Relaxed structures from a DFT study of an ordered monolayer of the carboxylic acid C19H38O2 (R-COOH → RCOO* + ½ H2, R = octadecyl) on bare ZrN(100)

They can include metastable forms, forms that only their symmetry keeps from distorting, and reference structures, such as a clean host or a free molecule. Many lattices were held, and may come from another functional. Learned potentials proposed many of the starting structures, and made any amorphous part.

A slab (19 C, 37 H, 8 N, 2 O and 8 Zr atoms), relaxed in rev-vdW-DF2 with the first 8 atoms held:
74
Lattice="4.4883 0.8977 0 -0.8977 4.4883 0 0 0 54" pbc="T T F"
N 0 0 1
Zr 2.244 0.449 1
Zr -0.449 2.244 1
N 1.795 2.693 1
Zr 0 0 3.289
N 2.244 0.449 3.289
N -0.449 2.244 3.289
Zr 1.795 2.693 3.289
Zr 2.242 0.45 5.577
Zr -0.447 2.242 5.574
N 1.798 2.695 5.647
N 3.589 5.382 5.647
N 2.217 0.467 7.837
N -0.423 2.228 7.826
Zr 1.799 2.693 7.917
Zr -0.897 4.484 7.915
O 1.984 3.157 10.052
O 3.225 5.046 10.069
C 2.398 4.234 10.608
H 1.696 0.544 11.652
C 1.777 4.592 11.934
H 3.668 1.996 12.249
H 1.539 3.656 12.467
C 3.44 1.079 12.822
H 3.515 5.129 13.112
H 1.666 1.865 13.774
C 2.634 1.419 14.076
H 3.61 3.3 14.533
H 2.374 0.481 14.607
C 3.341 2.358 15.052
H -0.19 1.008 15.373
H 1.529 3.125 15.949
C 2.486 2.675 16.279
H 2.211 1.727 16.783
H 3.435 4.553 16.792
C 3.157 3.603 17.29
H -0.38 2.253 17.631
H 1.323 4.359 18.154
C 2.272 3.903 18.5
H 1.986 2.95 18.987
H 4.112 1.285 19.05
C 2.925 4.819 19.534
H -0.618 3.464 19.886
H 1.974 1.077 20.375
C 2.92 0.623 20.732
H 1.733 4.155 21.213
H 3.848 2.496 21.297
C 3.558 1.539 21.775
H 0.014 0.187 22.134
H 1.703 2.282 22.61
C 2.646 1.825 22.968
H 2.353 0.866 23.443
H 3.578 3.691 23.547
C 3.283 2.733 24.02
H -0.265 1.375 24.38
H 1.428 3.479 24.852
C 2.368 3.016 25.212
H 2.071 2.057 25.681
H 3.303 4.878 25.801
C 3.004 3.918 26.269
H 3.943 3.454 26.63
H 1.149 4.666 27.099
C 2.086 4.198 27.459
H 1.783 3.236 27.92
H 3.92 1.565 28.069
C 2.721 5.089 28.527
H 3.658 4.621 28.885
H 1.768 1.348 29.356
C 2.699 0.873 29.718
H 1.493 4.397 30.165
H 3.652 2.725 30.369
C 3.343 1.753 30.789
H 4.243 1.273 31.207
H 2.65 1.952 31.621

A slab (19 C, 37 H, 8 N, 2 O and 8 Zr atoms), relaxed in rev-vdW-DF2 with the first 8 atoms held:
74
Lattice="4.4883 0.8977 0 -0.8977 4.4883 0 0 0 54" pbc="T T F"
N 0 0 1
Zr 2.244 0.449 1
Zr -0.449 2.244 1
N 1.795 2.693 1
Zr 0 0 3.289
N 2.244 0.449 3.289
N -0.449 2.244 3.289
Zr 1.795 2.693 3.289
N 4.486 0.899 5.648
Zr -0.447 2.247 5.577
N 1.797 2.691 5.647
Zr 1.346 4.936 5.573
N -0.43 2.272 7.837
N 1.33 4.912 7.826
Zr 4.485 0.897 7.916
Zr 1.796 2.69 7.917
O 4.145 1.262 10.068
O 2.255 2.503 10.052
C 3.329 2.082 10.61
H -0.381 2.778 11.678
C 3.678 2.688 11.945
H 1.087 0.8 12.243
H 2.739 2.908 12.482
C 0.173 1.024 12.823
H 4.229 0.945 13.11
H 0.964 2.792 13.78
C 0.52 1.823 14.08
H 2.409 0.852 14.519
H -0.414 2.08 14.618
C 1.467 1.11 15.044
H 0.123 4.635 15.356
H 2.234 2.912 15.965
C 1.785 1.95 16.281
H 3.661 0.987 16.784
H 0.836 2.216 16.789
C 2.713 1.266 17.285
H 1.359 4.802 17.619
H 3.476 3.091 18.164
C 3.018 2.141 18.501
H 0.398 0.293 19.044
H 2.065 2.425 18.991
C 3.933 1.478 19.531
H 2.576 5.02 19.877
H 0.198 2.421 20.385
C -0.259 1.474 20.734
H 3.275 2.66 21.219
H 1.612 0.536 21.291
C 0.657 0.826 21.772
H -0.697 4.37 22.127
H 1.409 2.673 22.613
C 0.949 1.731 22.969
H -0.008 2.026 23.445
H 2.813 0.792 23.546
C 1.855 1.09 24.019
H 0.495 4.639 24.38
H 2.608 2.943 24.848
C 2.143 2.005 25.209
H 1.185 2.305 25.678
H 4.003 1.066 25.8
C 3.044 1.368 26.267
H 1.68 4.919 26.629
H 3.8 3.22 27.095
C 3.327 2.287 27.456
H 2.366 2.595 27.914
H 0.689 0.447 28.07
C 4.213 1.648 28.525
H 2.843 5.199 28.88
H 0.479 2.595 29.361
C -0.004 1.666 29.718
H 3.52 2.876 30.162
H 1.843 0.708 30.377
C 0.867 1.014 30.791
H 0.384 0.111 31.199
H 1.059 1.7 31.631

A slab (19 C, 37 H, 8 N, 2 O and 8 Zr atoms), relaxed in rev-vdW-DF2 with the first 8 atoms held:
74
Lattice="4.4883 0.8977 0 -0.8977 4.4883 0 0 0 54" pbc="T T F"
N 0 0 1
Zr 2.244 0.449 1
Zr -0.449 2.244 1
N 1.795 2.693 1
Zr 0 0 3.289
N 2.244 0.449 3.289
N -0.449 2.244 3.289
Zr 1.795 2.693 3.289
N 0.003 0.002 5.647
N 1.794 2.689 5.647
Zr 4.037 3.143 5.577
Zr 1.348 4.935 5.574
N 4.013 3.16 7.837
N 1.372 4.921 7.827
Zr 1.796 2.689 7.916
Zr -0.893 4.488 7.917
O 0.189 0.464 10.052
O 1.43 2.353 10.07
C 0.606 1.539 10.61
H 3.521 3.28 11.662
C -0.01 1.893 11.939
H 1.083 3.723 12.301
H 4.198 1.854 12.45
C 0.791 2.812 12.856
H 1.731 2.313 13.157
H 3.563 4.633 13.791
C -0.016 3.184 14.1
H 2.069 0.426 14.647
H -0.384 2.258 14.586
C 0.754 4.008 15.13
H 1.625 3.425 15.488
H -0.04 0.576 15.967
C -0.109 4.421 16.323
H -0.594 3.522 16.752
H 2.098 1.526 16.987
C 1.559 0.662 17.423
H 1.444 4.478 17.828
H -0.079 1.865 18.161
C 0.664 1.148 18.563
H 0.075 0.297 18.957
H 2.057 2.629 19.312
C 1.429 1.807 19.71
H 2.135 1.073 20.149
H -0.168 3.108 20.368
C 0.515 2.353 20.807
H -0.138 1.54 21.179
H 1.938 3.777 21.607
C 1.267 2.978 21.981
H 1.931 2.217 22.439
H -0.313 4.323 22.597
C 0.344 3.555 23.054
H -0.335 2.761 23.421
H 1.774 4.962 23.868
C 1.091 4.172 24.236
H 1.743 3.403 24.699
H 0.413 1.039 24.84
C 1.064 0.269 25.302
H -0.518 3.967 25.669
H 2.487 1.68 26.123
C 1.809 0.884 26.487
H 1.566 4.604 26.945
H 0.222 2.223 27.1
C 0.879 1.456 27.557
H 0.203 0.657 27.917
H 2.279 2.883 28.393
C 1.618 2.067 28.747
H 2.291 1.306 29.19
H 0.009 3.361 29.383
C 0.682 2.604 29.83
H 0.027 1.785 30.179
H 2.065 4.05 30.706
C 1.42 3.213 31.022
H 2.066 2.464 31.511
H 0.718 3.596 31.78

A slab (38 C, 74 H, 20 N, 4 O and 20 Zr atoms), relaxed in rev-vdW-DF2 with the first 20 atoms held:
156
Lattice="-3.5906 6.2836 0 -6.2836 -3.5906 0 0 0 54" pbc="T T F"
Zr -6.732 -1.347 1
N -4.488 -0.898 1
Zr -2.244 -0.449 1
N 0 0 1
N -7.181 0.898 1
Zr -4.937 1.346 1
N -2.693 1.795 1
Zr -7.63 3.142 1
N -5.386 3.591 1
Zr -3.142 4.04 1
N -6.732 -1.347 3.289
Zr -4.488 -0.898 3.289
N -2.244 -0.449 3.289
Zr 0 0 3.289
Zr -7.181 0.898 3.289
N -4.937 1.346 3.289
Zr -2.693 1.795 3.289
N -7.63 3.142 3.289
Zr -5.386 3.591 3.289
N -3.142 4.04 3.289
Zr -6.728 -1.329 5.574
N -4.491 -0.898 5.642
Zr -2.262 -0.443 5.576
N 0 0 5.621
N -7.183 0.901 5.632
Zr -4.933 1.348 5.588
Zr -7.613 3.139 5.571
N -5.384 3.593 5.641
Zr -3.147 4.02 5.571
N -2.69 1.794 5.652
N -6.703 -1.362 7.838
N -2.23 -0.42 7.84
N -7.646 3.117 7.837
N -3.172 4.05 7.836
Zr -3.591 6.281 7.76
Zr -4.478 -0.905 7.911
Zr -7.187 0.894 7.891
N -4.933 1.35 7.909
Zr -2.684 1.812 7.928
Zr -5.398 3.591 7.91
O -7.463 0.512 10.017
O -4.08 -1.155 10.085
O -2.277 2.13 10.122
O -5.749 3.932 10.059
C -7.868 -0.522 10.648
C -3.042 -1.645 10.653
H -0.933 -0.375 11.749
H -5.67 0.53 11.793
C -2.824 -1.349 12.12
C -7.454 -0.63 12.102
H -6.988 -1.625 12.23
H -4.371 4.239 12.31
H -3.438 -0.473 12.383
C -6.495 0.483 12.525
H -7.013 1.457 12.453
C -4.94 5.172 12.463
H -2.087 2.942 12.723
H -6.806 4.075 12.701
H -4.142 1.47 13.499
H -9.144 3.066 13.48
C -1.163 -0.593 13.888
C -5.916 0.31 13.928
H -5.406 -0.671 14.001
H -1.756 0.334 14.019
H -8.991 1.449 14.181
C -9.578 2.386 14.242
H -5.447 2.399 14.243
C -4.926 1.422 14.281
H -5.17 4.959 14.608
H -6.73 0.287 14.68
H -2.486 2.399 15.226
H -7.521 3.985 15.226
C -5.818 -3.276 15.629
H -6.412 -2.343 15.685
H -3.751 0.273 15.69
C -4.271 1.251 15.65
H -3.799 3.342 15.947
H -7.363 2.377 15.95
C -3.282 2.364 15.997
C -7.956 3.312 15.992
H -5.059 1.208 16.429
H -3.557 5.917 16.389
H -7.135 -0.248 16.973
H -5.908 4.927 16.976
C -4.207 -2.334 17.372
H -4.8 -1.398 17.414
H -2.128 1.219 17.426
C -2.645 2.198 17.376
C -7.941 -0.282 17.734
H -8.455 0.698 17.678
H -5.754 3.318 17.696
C -6.346 4.253 17.74
H -3.444 2.161 18.143
H -8.235 3.277 18.137
H -5.524 0.694 18.719
H -4.297 5.861 18.722
C -2.597 -1.396 19.122
C -7.318 -0.448 19.12
H -6.804 -1.429 19.175
H -3.189 -0.46 19.166
H -6.842 1.642 19.426
H -4.144 4.254 19.447
C -6.329 0.661 19.48
C -4.735 5.19 19.488
H -1.84 3.109 19.88
H -6.625 4.213 19.885
H -3.908 1.627 20.46
H -8.965 3.207 20.464
H -5.196 -0.492 20.918
C -0.984 -0.455 20.867
C -5.705 0.491 20.864
H -1.573 0.483 20.908
H -8.816 1.6 21.192
C -4.709 1.594 21.225
C -9.404 2.538 21.232
H -5.218 2.577 21.178
H -6.509 0.46 21.627
H -5.012 5.158 21.633
H -3.752 -2.145 22.214
H -2.286 2.558 22.213
C -5.651 -3.105 22.61
H -6.236 -2.165 22.649
H -3.569 0.429 22.647
C -4.08 1.412 22.605
H -7.204 2.529 22.936
H -3.599 3.495 22.944
C -3.087 2.513 22.978
C -7.787 3.47 22.978
H -4.882 1.371 23.369
H -9.685 2.511 23.376
H -6.947 -0.123 23.983
H -5.713 5.048 23.981
C -4.034 -2.178 24.359
H -4.607 -1.231 24.396
H -1.942 1.335 24.384
C -2.457 2.315 24.356
C -7.753 -0.174 24.742
H -8.266 0.807 24.707
H -5.596 3.43 24.688
C -6.169 4.377 24.737
H -3.258 2.26 25.12
H -8.08 3.443 25.122
H -5.336 0.823 25.778
H -4.038 5.884 25.781
H -6.604 -1.343 26.15
C -2.412 -1.287 26.125
C -7.13 -0.371 26.125
H -2.957 -0.325 26.162
C -6.161 0.749 26.506
H -6.674 1.725 26.526
H -3.985 4.264 26.514
C -4.539 5.218 26.505
H -7.935 -0.439 26.88
H -6.486 4.342 26.874
H -5.715 0.582 27.499
H -4.439 5.676 27.502

A slab (38 C, 74 H, 20 N, 4 O and 20 Zr atoms), relaxed in rev-vdW-DF2 with the first 20 atoms held:
156
Lattice="0 11.6696 0 -4.4883 -0.8977 0 0 0 54" pbc="T T F"
Zr -2.244 -0.449 1
N 0 0 1
N -2.693 1.795 1
Zr -0.449 2.244 1
Zr -3.142 4.04 1
N -0.898 4.488 1
N -3.591 6.284 1
Zr -1.346 6.732 1
Zr -4.04 8.528 1
N -1.795 8.977 1
N -2.244 -0.449 3.289
Zr 0 0 3.289
Zr -2.693 1.795 3.289
N -0.449 2.244 3.289
N -3.142 4.04 3.289
Zr -0.898 4.488 3.289
Zr -3.591 6.284 3.289
N -1.346 6.732 3.289
N -4.04 8.528 3.289
Zr -1.795 8.977 3.289
Zr -2.247 -0.444 5.577
N -2.69 1.791 5.646
Zr -0.446 2.238 5.577
Zr -3.144 4.022 5.563
N -0.903 4.483 5.643
N -3.591 6.284 5.612
Zr -1.347 6.732 5.58
Zr -4.038 8.546 5.564
N -1.791 8.981 5.64
N -0.004 0.004 5.653
N -2.267 -0.436 7.839
N -0.426 2.231 7.838
N -3.176 4.05 7.823
Zr -3.591 6.283 7.767
N -4.007 8.518 7.825
Zr -2.691 1.797 7.911
Zr -0.905 4.489 7.904
N -1.347 6.732 7.892
Zr -1.79 8.977 7.896
Zr -0.002 11.666 7.926
O -2.491 2.278 10.045
O -1.306 4.203 10.07
O -1.399 9.274 10.059
O -0.188 11.183 10.073
C -2.108 3.358 10.605
C -0.581 10.09 10.609
H -3.387 8.552 11.639
H -3.542 4.418 11.676
C -2.72 3.72 11.939
H -0.886 7.758 11.927
C -4.431 8.8 11.923
H -3.861 1.899 12.053
H -1.987 4.309 12.518
H -4.348 9.702 12.554
H -1.475 1.33 12.672
C -3.275 2.541 12.733
C -0.582 8.525 12.664
H -3.222 6.633 13.172
H -1.512 8.858 13.162
C -2.192 1.713 13.424
H -3.238 -0.174 13.525
H -3.976 2.922 13.497
H -0.689 5.996 13.725
C -4.132 6.991 13.691
H -1.61 2.369 14.102
C -2.776 0.55 14.225
H -3.785 7.756 14.413
C -0.283 6.727 14.453
H -0.932 11.108 14.499
H -2.95 4.718 14.814
H -3.604 0.926 14.859
H -1.156 7.096 15.026
C -1.764 -0.17 15.114
H -2.827 9.621 15.22
C -3.805 5.111 15.397
H -0.458 4.168 15.481
H -1.304 0.562 15.81
C -2.386 10.359 15.919
H -3.37 5.843 16.106
C -4.449 3.969 16.184
H -0.554 9.253 16.254
H -2.647 2.79 16.399
H -3.234 10.751 16.514
H -0.769 5.269 16.824
C -1.402 9.648 16.846
H -2.494 7.784 16.935
C -3.454 3.189 17.044
H -0.084 2.235 17.121
H -0.961 10.384 17.549
C -2.042 8.51 17.64
C -4.09 2.042 17.828
H -2.956 3.884 17.75
H -0.218 7.386 17.952
H -2.276 0.885 18.073
H -2.883 8.906 18.241
H -0.42 3.336 18.462
H -2.166 5.919 18.625
C -1.061 7.777 18.554
C -3.096 1.28 18.704
H -4.193 -0.584 18.786
C -1.702 6.631 19.335
H -0.612 8.499 19.265
H -2.616 1.987 19.41
C -3.73 0.134 19.492
H -4.372 4.593 19.613
H -1.905 10.673 19.779
H -2.535 7.024 19.95
H -0.074 1.426 20.108
C -0.717 5.882 20.23
H -1.818 4.02 20.302
C -2.741 11.063 20.392
H -3.832 9.195 20.468
H -0.253 6.595 20.941
C -1.353 4.734 21.012
H -2.284 0.111 21.101
C -3.376 9.915 21.177
H -4.017 2.704 21.285
H -1.547 8.792 21.475
H -2.184 5.125 21.63
H -4.213 10.306 21.787
C -0.362 3.989 21.904
H -1.432 2.11 21.98
H -3.453 7.293 22.149
C -2.39 9.176 22.082
H -4.389 3.808 22.612
C -0.989 2.838 22.689
H -1.94 9.896 22.795
C -3.022 8.024 22.862
H -3.632 0.853 22.995
H -1.181 6.937 23.197
H -1.834 3.221 23.292
H -3.876 8.405 23.453
C -4.483 1.22 23.6
H -1.046 0.227 23.669
C -2.04 7.308 23.789
H -3.099 5.421 23.856
H -4.052 1.949 24.315
C -0.603 0.953 24.38
H -1.618 8.04 24.505
C -2.66 6.148 24.568
H -3.243 10.638 24.648
H -0.816 5.062 24.858
H -1.443 1.32 24.999
H -3.505 6.523 25.176
C -4.08 -0.666 25.271
H -0.641 9.99 25.373
C -1.659 5.427 25.472
H -2.7 3.51 25.561
H -3.634 0.061 25.975
C -0.197 10.736 26.053
C -2.272 4.261 26.247
H -1.223 6.155 26.181
H -3.927 9.322 26.665
H -0.997 11.082 26.728
H -1.521 3.752 26.872
H -3.085 4.604 26.908

A slab (38 C, 74 H, 20 N, 4 O and 20 Zr atoms), relaxed in rev-vdW-DF2 with the first 20 atoms held:
156
Lattice="0 11.6696 0 -4.4883 -0.8977 0 0 0 54" pbc="T T F"
Zr -2.244 -0.449 1
N 0 0 1
N -2.693 1.795 1
Zr -0.449 2.244 1
Zr -3.142 4.04 1
N -0.898 4.488 1
N -3.591 6.284 1
Zr -1.346 6.732 1
Zr -4.04 8.528 1
N -1.795 8.977 1
N -2.244 -0.449 3.289
Zr 0 0 3.289
Zr -2.693 1.795 3.289
N -0.449 2.244 3.289
N -3.142 4.04 3.289
Zr -0.898 4.488 3.289
Zr -3.591 6.284 3.289
N -1.346 6.732 3.289
N -4.04 8.528 3.289
Zr -1.795 8.977 3.289
Zr -2.251 -0.435 5.563
N -0.005 0.003 5.647
N -2.688 1.799 5.644
Zr -0.442 2.249 5.58
Zr -3.133 4.034 5.574
N -3.594 6.279 5.635
Zr -1.348 6.714 5.563
Zr -4.046 8.53 5.582
N -1.8 8.975 5.612
N -0.889 4.483 5.653
N -0.416 2.269 7.84
N -3.109 4.028 7.826
N -1.379 6.74 7.824
Zr -1.808 8.975 7.768
N -2.266 11.199 7.824
Zr -2.678 1.789 7.907
Zr -0.882 4.494 7.921
Zr -3.594 6.282 7.887
N -4.053 8.527 7.901
Zr -0.008 11.66 7.916
O -3.99 5.978 10.037
O -0.363 0.318 10.069
O -2.211 1.619 10.059
O -0.73 4.98 10.082
C -1.147 1.176 10.612
C -0.385 6.115 10.565
H -2.161 6.848 11.346
H -4.375 1.546 11.652
H -0.198 8.573 11.663
C -1.151 6.635 11.757
C -0.716 1.763 11.934
H -2.329 3.182 11.988
C -0.578 7.878 12.433
H -0.251 0.966 12.541
H -1.31 5.809 12.467
H -2.427 8.974 12.644
C -1.78 2.542 12.702
H -4.191 6.701 13.049
H -2.52 1.844 13.138
H -0.425 4.089 13.348
C -1.611 8.603 13.296
H -0.476 10.442 13.388
C -1.179 3.418 13.802
H -2.865 4.773 13.804
H -2.084 7.893 14.001
C -1.017 9.77 14.083
H -2.77 11.036 14.151
H -0.621 2.795 14.528
C -2.225 4.251 14.545
H -0.251 9.382 14.784
H -0.949 5.957 14.924
C -2.059 10.57 14.863
H -0.825 0.658 15.14
H -2.905 3.581 15.105
C -1.619 5.284 15.495
H -3.347 6.588 15.5
H -2.663 9.882 15.486
C -1.448 -0.019 15.755
H -3.167 1.294 15.806
H -0.968 4.773 16.232
C -2.663 6.119 16.236
C -2.484 0.798 16.525
H -1.429 7.878 16.5
H -0.751 11.176 16.474
H -1.233 2.535 16.851
H -3.3 5.454 16.851
H -3.121 0.116 17.122
C -2.053 7.206 17.121
H -3.79 8.497 17.155
C -1.868 1.851 17.445
H -3.598 3.147 17.506
H -1.357 6.739 17.847
C -3.092 8.032 17.879
H -1.865 9.798 18.135
H -1.182 1.355 18.16
C -2.904 2.663 18.222
H -1.666 4.414 18.52
H -3.713 7.36 18.503
H -3.529 1.979 18.829
C -2.478 9.12 18.761
H -4.214 10.41 18.816
C -2.29 3.731 19.127
H -4.032 5.014 19.18
H -1.772 8.654 19.478
C -3.514 9.936 19.533
H -2.279 0.024 19.807
H -1.596 3.25 19.844
C -3.33 4.544 19.898
H -4.133 9.257 20.15
H -2.103 6.308 20.167
C -2.897 11.013 20.424
H -0.141 1.537 20.49
H -3.946 3.863 20.517
C -2.719 5.627 20.786
H -4.461 6.91 20.838
H -2.195 10.537 21.139
C -3.93 0.159 21.202
H -2.689 1.912 21.482
H -2.016 5.159 21.504
C -3.759 6.44 21.556
H -0.061 0.376 21.817
H -2.528 8.201 21.834
C -3.306 1.23 22.098
H -0.552 3.42 22.183
H -4.376 5.758 22.173
C -3.15 7.521 22.449
H -0.384 9.725 22.49
H -2.602 0.748 22.805
C -4.332 2.044 22.887
H -3.105 3.808 23.145
H -2.452 7.048 23.168
C -4.193 8.335 23.214
H -0.455 2.262 23.51
H -2.934 10.065 23.549
C -3.699 3.117 23.774
H -0.342 8.549 23.806
H -0.969 5.27 23.898
H -0.808 -0.06 24.136
C -3.588 9.392 24.138
H -2.974 2.642 24.464
C -0.228 4.816 24.585
H -3.501 5.692 24.784
H -2.925 8.898 24.876
C -0.147 11.121 24.878
H -3.374 0.299 25.237
H -0.805 4.128 25.235
C -4.082 5.017 25.439
H -0.8 10.447 25.464
H -1.353 7.198 25.569
C -4.028 -0.389 25.799
H -3.347 4.561 26.129
C -0.614 6.726 26.237
H -0.318 1.114 26.292
H -3.415 10.814 26.589
H -0.129 7.526 26.819
H -1.17 6.086 26.942

A slab (19 C, 37 H, 12 N, 2 O and 12 Zr atoms), relaxed in rev-vdW-DF2 with the first 12 atoms held:
82
Lattice="-3.5906 6.2836 0 -4.4883 -0.8977 0 0 0 54" pbc="T T F"
Zr -2.244 -0.449 1
N 0 0 1
Zr -4.937 1.347 1
N -2.693 1.795 1
N -5.386 3.591 1
Zr -3.142 4.04 1
N -2.244 -0.449 3.289
Zr 0 0 3.289
N -4.937 1.347 3.289
Zr -2.693 1.795 3.289
Zr -5.386 3.591 3.289
N -3.142 4.04 3.289
Zr -2.245 -0.449 5.581
N 0 0 5.616
Zr -4.936 1.361 5.562
N -2.689 1.795 5.645
N -5.391 3.592 5.642
Zr -3.143 4.025 5.562
Zr -0.001 -0.001 7.777
N -4.906 1.337 7.828
N -3.172 4.049 7.829
N -2.246 -0.448 7.907
Zr -2.689 1.799 7.911
Zr -5.395 3.594 7.903
O -2.317 2.129 10.076
O -5.614 3.154 10.055
C -6.049 2.102 10.633
H -4.879 0.962 11.934
C -5.583 1.812 12.043
H -4.147 3.413 12.074
H -6.404 4.493 12.391
H -1.949 2.315 12.619
C -4.897 2.974 12.754
C -5.844 4.069 13.247
H -4.386 5.666 13.276
H -4.344 2.572 13.623
H -3.005 0.449 13.831
H -6.596 3.624 13.927
C -5.092 5.182 13.978
C -2.392 -0.038 14.616
H -0.864 1.493 14.693
H -4.464 4.726 14.77
H -3.11 -0.524 15.305
H -3.077 2.585 15.267
C -1.591 1.019 15.378
C -2.444 2.102 16.036
H -5.421 2.753 16.025
H -0.983 0.516 16.156
H -3.133 4.723 16.642
C -6.113 2.28 16.748
H -3.146 1.634 16.753
C -2.482 4.257 17.408
H -5.48 4.928 17.369
H -5.47 1.805 17.515
H -4.085 -0.3 18.019
H -3.167 3.786 18.139
C -6.154 4.449 18.103
H -1.941 0.814 18.746
C -7.014 5.517 18.776
H -5.493 3.983 18.86
H -4.132 1.858 19.399
C -2.612 0.324 19.477
H -7.69 5.035 19.509
H -1.947 -0.145 20.229
C -3.482 1.379 20.158
H -2.015 2.974 20.182
H -4.261 3.947 20.807
H -4.169 0.882 20.868
C -2.693 2.464 20.893
C -3.595 3.497 21.57
H -6.649 4.224 21.586
H -2.036 1.995 21.653
H -4.421 6.075 22.132
H -4.264 2.982 22.285
C -2.843 4.614 22.294
C -3.779 5.647 22.924
H -3.277 0.142 22.973
H -6.683 3.278 23.078
H -4.466 5.135 23.622
C -3.952 -0.404 23.654
H -4.664 0.325 24.075
H -6.931 5.491 24.484

A slab (19 C, 37 H, 12 N, 2 O and 12 Zr atoms), relaxed in rev-vdW-DF2 with the first 12 atoms held:
82
Lattice="-3.5906 6.2836 0 -4.4883 -0.8977 0 0 0 54" pbc="T T F"
Zr -2.244 -0.449 1
N 0 0 1
Zr -4.937 1.347 1
N -2.693 1.795 1
N -5.386 3.591 1
Zr -3.142 4.04 1
N -2.244 -0.449 3.289
Zr 0 0 3.289
N -4.937 1.347 3.289
Zr -2.693 1.795 3.289
Zr -5.386 3.591 3.289
N -3.142 4.04 3.289
N -4.485 -0.896 5.641
Zr -4.936 1.347 5.582
N -2.692 1.796 5.617
N -5.389 3.589 5.644
Zr -3.148 4.051 5.563
Zr -5.828 5.822 5.562
N -2.221 -0.432 7.831
Zr -2.691 1.793 7.778
N -3.166 4.019 7.828
Zr -4.48 -0.893 7.906
N -4.936 1.346 7.906
Zr -5.392 3.593 7.911
O -5.869 3.739 10.085
O -7.696 5.072 10.051
C -6.905 4.255 10.633
H -3.288 3.722 11.874
C -2.778 4.695 12.029
H -4.528 5.942 12.142
H -3.394 0.246 12.471
H -6.336 3.573 12.579
C -3.692 5.647 12.799
C -3.87 -0.288 13.316
H -5.548 1.078 13.364
H -4.135 5.106 13.654
H -3.045 -0.599 13.987
H -3.457 2.374 14.01
C -4.797 0.67 14.068
H -0.882 1 14.827
C -4.055 1.816 14.757
H -5.658 3.272 14.78
H -3.319 1.391 15.47
C -4.97 2.789 15.502
H -3.503 4.381 15.593
H -5.618 2.224 16.201
H -5.764 5.365 16.179
C -4.206 3.866 16.275
H -4.548 -0.676 16.944
C -5.107 4.904 16.943
H -3.573 3.382 17.043
H -2.289 1.222 17.585
H -5.786 4.4 17.658
C -4.325 6.003 17.665
C -1.619 0.765 18.341
H -4.652 1.471 18.312
H -3.662 5.541 18.423
C -5.314 0.97 19.045
H -2.375 3.375 18.987
H -2.286 0.267 19.071
C -1.703 2.91 19.735
H -4.745 3.626 19.719
H -4.638 0.509 19.792
C -5.398 3.109 20.449
H -6.97 4.592 20.415
H -2.368 2.406 20.462
H -4.854 5.761 21.145
H -4.716 2.643 21.186
C -6.285 4.134 21.156
H -3.505 0.426 21.811
H -6.934 3.613 21.885
C -5.508 5.241 21.871
H -1.412 1.617 22.549
C -2.823 -0.022 22.561
H -4.829 4.789 22.621
H -3.652 2.592 23.228
H -3.476 -0.543 23.287
C -2.062 1.096 23.276
H -1.381 0.65 24.025
C -2.982 2.109 23.959
H -2.408 2.904 24.461
H -3.618 1.622 24.716

A slab (19 C, 37 H, 12 N, 2 O and 12 Zr atoms), relaxed in rev-vdW-DF2 with the first 12 atoms held:
82
Lattice="-3.5906 6.2836 0 -4.4883 -0.8977 0 0 0 54" pbc="T T F"
Zr -2.244 -0.449 1
N 0 0 1
Zr -4.937 1.347 1
N -2.693 1.795 1
N -5.386 3.591 1
Zr -3.142 4.04 1
N -2.244 -0.449 3.289
Zr 0 0 3.289
N -4.937 1.347 3.289
Zr -2.693 1.795 3.289
Zr -5.386 3.591 3.289
N -3.142 4.04 3.289
N -4.485 -0.895 5.65
Zr -4.936 1.344 5.583
N -2.693 1.797 5.618
N -5.388 3.589 5.637
Zr -3.148 4.053 5.56
Zr -5.83 5.825 5.563
N -2.226 -0.429 7.83
Zr -2.69 1.794 7.783
N -3.166 4.018 7.818
Zr -4.482 -0.889 7.918
N -4.934 1.345 7.911
Zr -5.387 3.594 7.893
O -5.886 3.721 10.041
O -7.765 4.971 10.081
C -7.011 4.052 10.553
H -2.878 2.178 10.928
H -5.857 1.851 11.655
C -2.464 2.738 11.795
H -4.095 4.203 11.77
C -2.994 4.174 11.763
H -2.46 -0.008 12.335
H -7.147 3.823 12.666
H -1.052 0.745 13.088
C -2.815 1.996 13.083
C -2.149 0.623 13.19
H -3.914 1.885 13.169
H -2.507 2.615 13.95
H -5.49 4.208 13.856
C -2.467 -0.084 14.51
H -3.558 -0.27 14.571
C -5.306 4.883 14.714
H -4.215 5.079 14.703
H -5.208 2.162 15.328
H -2.236 0.597 15.353
H -6.775 4.002 16.038
C -5.679 4.162 16.01
H -3.873 2.973 16.15
C -4.969 2.819 16.188
H -4.913 0.093 16.788
H -5.453 4.819 16.873
C -5.335 2.1 17.487
H -1.945 2.859 17.535
C -4.647 0.742 17.646
H -3.549 0.879 17.588
H -5.078 2.746 18.349
H -3.672 5.198 18.271
C -5 0.029 18.952
H -1.61 0.785 19.009
H -6.798 5.104 19.055
C -3.406 5.859 19.119
H -4.74 0.684 19.807
H -3.328 3.139 19.776
C -3.748 5.159 20.435
H -6.442 3.053 20.53
H -4.845 5.016 20.5
C -3.05 3.81 20.613
H -2.992 1.099 21.264
H -3.484 5.824 21.281
C -3.371 3.123 21.941
H -1.596 1.884 22.007
H -4.468 3 22.035
C -2.693 1.761 22.101
H -3.068 3.783 22.778
H -6.188 5.317 22.765
C -3.014 1.072 23.428
H -4.11 0.943 23.512
C -2.322 -0.282 23.585
H -1.225 -0.173 23.563
H -2.723 1.738 24.262
H -6.182 5.513 24.535
